Calculated properties

compound, symmetry, system, functional, remark, energy of substitution [eV]
ordered Mg₀.₆Zn₀.₄O, R3̄m, "Ga(Zn) defect, on 1 of 8 sublattice sites", PBEsol, -, 0.90
Zn₃LiSbO₆, R3̄c, "Pt(Li) defect, on 1 of 4 sublattice sites", PBE, doubtful: it includes the strain energy of another functional's geometry, 6.10
Ge₂SiC, P4̄m2, "P(Ge) defect, on 1 of 16 sublattice sites", PBEsol, -, 0.07
Hf₂SSeTe₂, Cm, "As(S) defect (site 2 of 2), on 1 of 4 sublattice sites", SevenNet-0 (machine-learned potential), doubtful: it includes the strain energy of another functional's geometry, 1.77
MoSSe, P-6m2, "P substituting for Se (site 1 of 2), 1 in 12", LDA, doubtful: it includes the strain energy of another functional's geometry, 1.13
Pt₇Li, Fm3̄m, "Cu(Pt) defect (next to 2 Li and 10 Pt), on 1 of 28 sublattice sites", vdW-DF-C09, doubtful: it includes the strain energy of another functional's geometry, 0.15
ReMo₃S₈, Pmm2, "In(Mo) defect (site 3 of 3), on 1 of 6 sublattice sites", PBE+D3(BJ), -, 5.08
ZnCdSiO₄, I2₁2₁2₁, "Al(Si) defect, on 1 of 4 sublattice sites", PBEsol, -, 2.51
MoP (molybdenum phosphide), P3m1, "Te(P) defect, on 1 of 18 sublattice sites", PET-OMAD-S (machine-learned potential), -, 3.25
ScVSi2S2, P4mm, "Cr substituting for V, 1 in 4", PBE, -, 1.06
Sn₁₃Rh₄Ca₃, Pm3̄n, "Al(Sn) defect (12-fold site), on 1 of 26 sublattice sites", PET-OMAD-S (machine-learned potential), -, 0.32
AlInSbAs, P3m1, "Cd(In) defect (next to 3 As and 1 Sb), on 1 of 9 sublattice sites", r2SCAN+rVV10, doubtful: it includes the strain energy of another functional's geometry, 0.24